DFT results

molecular N2 at an interstitial site in a-InGaZnO4 with a reduced density of 5.24 g/cm³, E_F = E_CBM, with respect to N2(g), site bordering a void, geometry at charge 0: N2 molecule, both N atoms without metal bonds / DD-PBE0 (remark: a learned potential made the glass; not checked against measurements; without dispersion; one site in one model) / formation energy in charge state 0 0.06 eV
conversion of NH3 + W(O)2(OH)(OW(O)2(OH)) to W(O)2(OH)(NH2) + W(O)2(OH)2 in water, solutes in molecular (undissociated) form, 1 M in pure water, implicit solvation only / ωB97M-V/C-PCM//B3LYP-D4 (remark: checked against only a few measurements) / Gibbs free energy of reaction at 25 °C 18.8 kJ mol⁻¹
α-cristobalite SiO2(101) with 4.9 single silanols per nm², C atom (in C6H14NSi; bonded to 2 H, N and C; one of 2 alike) of the adsorbed product of the step O-H* + SiMe3(NC4H8) → O-SiMe2(NC4H8)* + CH4, coverage 0.61 per nm² / r²SCAN ΔSCF on r²SCAN+rVV10 geometries (remark: not checked against measurements; the product may have lower forms) / core-level C 1s binding-energy shift (relative to C bonded to 2 H, N and C in gaseous SiMe3(NC4H8)) 0.08 eV / initial-state part of the C 1s shift (relative to C bonded to 2 H, N and C in gaseous SiMe3(NC4H8)) 0.74 eV / final-state (screening) part of the C 1s shift (relative to C bonded to 2 H, N and C in gaseous SiMe3(NC4H8)) -0.66 eV
amorphous In-Ga-Zn oxide (In:Ga:Zn = 4:1:1), Zn atom (bonded to 4 O at 1.92 to 2.14 Å), defect-free, quenched sample 2 / HSE06 on r²SCAN geometries (remark: such values missed their lab check; a learned potential made the glass; the sign means little, as η is near 1) / C_Q (e²qQ/h) of ⁶⁷Zn 34.5 MHz
an O vacancy near the interface of HfO2/SiO2 on Si0.75Ge0.25(001) strained to Si, 0.3 Å into the Si0.75Ge0.25 from interface 1, the upper (001) face of Si0.75Ge0.25 against SiO2, total charge 0, reaction: Si-Si + H2O → Si-OH + H-Si / DFT-r2SCAN (remark: one path at one site in one model; not checked against measurements) / forward activation energy 3.20 eV / E_a,rev 1.67 eV / reaction energy ΔE_r (E_FS − E_IS) 1.53 eV
bare Cu(111), isopropoxodimethylaluminium adsorbed on a full inhibitor layer of acetic acid (bound by AcOH → C2H3O2* + ½ H2; 6.7 per nm²), 1.48 nm² cell / optB88-vdW//r²SCAN+rVV10 (remark: not checked against measurements; the inhibitors move aside, over an unknown barrier) / non-dissociative adsorption energy (negative if bound) -0.66 eV
the reaction Rh(acac)(cod)* → Rh(acac)* + cod* on Rh(111) precovered with 3.8 NH per nm², 1.57 nm² cell, acac: acetylacetonate, cod: 1,5-cyclooctadiene / optB88-vdW//rev-vdW-DF2 (remark: the same calculation in rev-vdW-DF2 missed its lab check on clean surfaces' barriers; DFT didn't follow the whole path) / activation barrier relative to the adsorbed reactant 2.07 eV / transition-state level on the energy profile, with the gas-phase reactant as zero 0.04 eV
monoclinic ZrO2 (P21/c), interstitial H next to interstitial H, charge -1, spin 1/2, about C1 symmetry, nucleus: Zr with 7 O at 2.08 to 2.26 Å, 3.24 Å from the atom with the most spin / DFT-HSE06 (remark: hardly checked against measurements for such a metal; this charge is never the stable one; the orbital term is left out, and may be large; the isotropic part lacks core polarization) / ⁹¹Zr dipolar hyperfine term T (A∥ = a_iso + 2T) -5.18 MHz
bare Mo(110) slab, reaction [C4H9S]* + SiH3(NiPr2) → NiPr2* + [C4H9S]SiH3 (SiH3(NiPr2) = (diisopropylamino)silane) at a full inhibitor layer of butanethiol (bound by BuSH → C4H9S* + ½ H2; 5.9 per nm²), 1.54 nm² surface unit cell / optB88-vdW//r²SCAN+rVV10 (remark: not checked against measurements; from a constrained structure, not a true saddle) / apparent barrier (transition state vs. separated reactants) 7.45 eV / transition-state energy relative to the adsorbed state 8.02 eV
dissociation step SiH3N(CH3)2(a) → N(CH3)2(a) + SiH3(a) on the Si-terminated (10-11) slab of hexagonal MoSi2 / optB88-vdW//rev-vdW-DF2 (remark: the same calculation in rev-vdW-DF2 missed its lab check) / activation barrier relative to the adsorbed reactant 0.54 eV / transition-state level on the energy profile, with the gas-phase reactant as zero -0.22 eV
phosphosilicate glass with one P to eight Si (modelled as Si32P4O74), reaction P-O + HCl → P-Cl + H-O of one molecule with one P-O bond, at one 1.56 Å bond picked as typical, with the attacked P bonded to 4 O, and the leaving O to 1 P and 1 Si at an angle of 144° to the bond / r²SCAN+rVV10 (remark: the glass is a bond-switching model; other bonds change too; the highest of 2 saddles; rough, as the saddle's unstable mode wasn't resolved; a higher saddle may lie on the way) / transition-state ΔZPE with respect to the free molecule and the bare glass 0.14 eV
amorphous multicomponent oxide with In, Ga and Zn cations in a mole ratio of 5:1:6, In atom (bonded to 4 O; 3.94 Å from the defect) at an O vacancy holding two H (charge +2; as one H on metal and a hydroxyl; the missing O was bonded to 2 In and 1 Ga; nearest metals Ga at 1.7 Å, In at 2.1 Å, Zn at 3.2 Å, In at 3.3 Å and Zn at 3.4 Å) / LAK on r²SCAN geometries (remark: such values missed their lab check, which had only other elements; a learned potential made the glass) / ¹¹⁵In C_Q 174 MHz
O_i defect in amorphous In-Ga oxide, cation ratio In:Ga = 1:1, at a site where it rests at charge 0 as a peroxide ion, with O bonded to In at 2.17 Å, In at 2.19 Å, and O bonded to Ga at 1.96 Å, Ga at 2.20 Å, In at 2.29 Å, Fermi level at the conduction band minimum, against ½O2 / DFT-r2SCAN (remark: a learned potential made the glass; not checked against measurements, and a related check on crystals missed; one site in one model) / formation energy in charge state 0 0.91 eV / formation energy in charge state -2 -0.83 eV
noncentrosymmetric orthorhombic Pca2₁ polymorph of Hf0.5Zr0.5O2, Hf16Zr16O64 SQS (one configuration), (011) film, in-plane strain -2% biaxial, single domain, long axis labelled 1, polarization axis labelled 3 with its sense taken from the fluorite parent / DFT-r2SCAN (remark: not checked against measurements) / C11 440 GPa / C22 436 GPa / C33 414 GPa / C23 146 GPa / C13 138 GPa / C12 178 GPa
Y2Ni2Sn (Immm), r2SCAN structure, axes a < b < c / DFT-r2SCAN / ballistic conductance per unit area across the (111) plane 0.485 ×10¹⁵ S/m²
CrB-type YSi, cell edges c, a, b in order of increasing length / RPBE + Boltzmann transport with electron-phonon scattering (remark: the same calculation in r2SCAN missed its lab check on Hall coefficients for a constant mean free path; so anisotropic that a polycrystal's value can lie far from the mean) / ordinary Hall effect (OHE) coefficient in a weak a-axis magnetic field at 295 K (negative for electrons) 0.931 ×10⁻¹⁰ m³/C / weak-field ordinary Hall coefficient at 295 K with the magnetic field along the b axis 4.61 ×10⁻¹⁰ m³/C / R_H (ordinary, B → 0, B ∥ c, T = 295 K, negative if electron-like) 6.77 ×10⁻¹⁰ m³/C / direction-averaged ordinary low-field Hall coefficient R_H at 295 K (negative for electrons) 4.10 ×10⁻¹⁰ m³/C / phonon-limited μ_H at 295 K (from directional averages) 17 cm2/V·s
N_Ni in NiSi(010) (Ni/Si-terminated, site depth 0.1 Å), axis convention b < a < c, N relaxes away from the substitutional site / BEEF-vdW on rescaled rev-vdW-DF2 geometries (remark: the same calculation in rev-vdW-DF2 missed its lab check on pure metals) / reaction energy for substituting N for Ni, consuming NH3(g) and releasing 3/2 H2(g) and ferromagnetic Ni(s) 1.06 eV / energy of segregation from the corresponding site 5.0 Å deep to this site (negative if favorable) -1.94 eV
amorphous Al2O3 on amorphous InGaZn4O7, In atom (bonded to 5 O at 2.04 to 2.40 Å; 6.6 Å into the amorphous InGaZn4O7 from the interface) in a stack / DFT-HSE06 (remark: one small model of the interface) / IAO atomic charge of indium in the electronic ground state 1.08 e
unsupported 8-cation-layer Hf0.5Zr0.5O2 (100) slab cleaved from the tetragonal P42/nmc phase, top and bottom each with 3 NH instead of O per 37 Å² cell, alternating atomic layers of Hf and Zr, (hkl) in the 3.6 × 3.6 × 5.2 Å setting / r²SCAN+rVV10 (remark: not checked against measurements; it may have no barrier to the lower form; rough, as the bare film leaves this phase; only metastable) / reaction energy ΔE per replacement of O with NH on the pristine film, consuming NH3 and releasing H2O (negative if favourable) 1.109 eV
WO2(OH)–OWO2OH + H2O (aqueous W–O cleavage, WO3 cluster model), hydrolysis in pure water, 3 additional explicit water molecules / LC-ωPBE-D3(BJ)/SMD//B3LYP-D4 (remark: this method missed its lab check; includes the metal's uptake of water; the metal may hold too few waters; forms with a further bridge, which can be much lower, were left out) / ΔG_RC relative to isolated reactants (T = 25 °C) -38.7 kJ mol⁻¹ / free energy change from the separate reactants to the W-O bond-breaking transition state at 25 °C 11.5 kJ mol⁻¹ / G(product complex) − G(separated reactants) at 25 °C 0.3 kJ mol⁻¹
organosilicate glass (SiCOH) with CH2 as a quarter of its bridges (modelled as Si32C16O48H32), reaction Si-O + H2O → Si-OH + H-O of one molecule with one Si-O bond, at one 1.63 Å bond picked for a low transition state, with the attacked Si bonded to 4 O, and the leaving O to 2 Si at an angle of 134° to the bond / rev-vdW-DF2 on r²SCAN+rVV10 geometries (remark: the same calculation in r2SCAN+rVV10 missed its lab check on reaction energies; the glass is a bond-switching model) / energy change on reaction, starting from the free gas and the gas-free glass (negative when favoured) 0.01 eV
intermediate of the gas-phase oxidative addition Mo(CH2CHCH2)Cp(CO) + Si2H6 → Mo(CH2CHCH2)(SiH3)2Cp(CO), singlet, with both the reactant and the product bonds / r²SCAN-D4//ωB97X-D3(BJ) (remark: not checked against measurements) / 298 K enthalpy referenced to the isolated reactants -134.8 kJ mol⁻¹
the aqueous equilibrium [CoCl2(H2O)4]⁺ + Cl⁻ ⇌ [CoCl3(H2O)3] + H2O / PBE0-D3(BJ)/SMD//B3LYP-D4 with no outer waters (remark: the same calculation in ωB97M-V/SMD missed its lab check; the method's mean absolute error on like measurements is 8.8 log units; a closed shell was kept, though an open one is lower) / common logarithm of the equilibrium binding constant at 25 °C 10.2
aqueous Si–O hydrolysis (cluster: Si(OSiH3)(OH)2-OSiH3, model for: SiO2, reagent: H2O, assisting species: H2SO4), 3 additional explicit water molecules, 1 M preassociated etchant, associative pathway / r²SCAN-D4/SMD//B3LYP-D4 (remark: this method missed its lab check) / maximum Gibbs energy rise from the reactants or any minimum to a later transition state at 25 °C 70.3 kJ mol⁻¹ / log10(k_Eyring/s⁻¹) per bond at 25 °C with 1 mol/L pre-associated etchant 0.5
aqueous conversion of [Mn(C2H7NO)(H2O)4]²⁺ (octahedral, sextet, ligand bound by 1 alcohol OH and 1 amine N, protonated at coordinated alcohol O) to [Mn(C2H7NO)(H2O)3]²⁺ (trigonal bipyramidal, sextet, ligand bound by 1 alcohol OH and 1 amine N, protonated at coordinated alcohol O), balanced by liquid water; ligand, in any protonation state: ethanolamine / PBE0-D3(BJ)/SMD//B3LYP-D4 with no outer waters (remark: not checked against measurements) / ΔG°(25 °C) 11.6 kJ mol⁻¹
gas-phase dissociative ionization e⁻ + AlH2Et → AlH2 + C2H5⁺ + 2 e⁻ / PBE0-D3(BJ)//ωB97X-D3(BJ) (remark: not checked against measurements) / minimum energy thermochemically required for the reaction at 0 K 11.24 eV
ZrNiSi (Pnma), r2SCAN structure, axes b < a < c / HSE06 + Boltzmann transport with a constant mean free path (remark: the same calculation in r2SCAN missed its lab check) / ordinary Hall effect (OHE) coefficient in a weak a-axis magnetic field at 295 K (negative for electrons) -192 ×10⁻¹⁰ m³/C / weak-field ordinary Hall coefficient at 295 K with the magnetic field along the b axis 49.3 ×10⁻¹⁰ m³/C / R_H (ordinary, B → 0, B ∥ c, T = 295 K, negative if electron-like) 83.8 ×10⁻¹⁰ m³/C / direction-averaged ordinary low-field Hall coefficient R_H at 295 K (negative for electrons) -19.6 ×10⁻¹⁰ m³/C
Si, N–vacancy pair (VSi–NSi), charge 0, Cs symmetry, local vibrational mode: the highest of 2 / DFT-r2SCAN / harmonic wavenumber shift Δν for ¹⁵N-for-¹⁴N substitution at the defect's nitrogen atom -17.8 cm^-1
argon–arsenic neutral-atom pair in isolation, collision: head-on, energy: CM frame, electronic state: lowest found / scalar-relativistic CCSD(T) (remark: not checked against measurements) / distance of closest approach at 1000 eV 0.524 angstrom
α-AlF3 (R-3c), Sb on Al's site / r²SCAN with HSE06 band edges (remark: the host's gap may be too narrow) / (0/+) donor level above the valence band 4.18 eV / (0/+) donor level below the conduction band 6.34 eV / (2-/0) transition level above the valence band 9.18 eV / (2-/0) transition level below the conduction band 1.34 eV
Ca and Zr co-doped wurtzite AlN (12.5% and 12.5% of cation sites, respectively), fully relaxed Al36Ca6Zr6N48 supercell, one special quasi-random structure / DFT (LDA) / √(C_33^D/ρ) 8.55 km s⁻¹
dissociation of MoSCl into MoS and Cl in the gas phase / ωB97M-V//ωB97X-D3(BJ) (remark: not checked against measurements) / bond dissociation energy (BDE) at 0 K 4.45 eV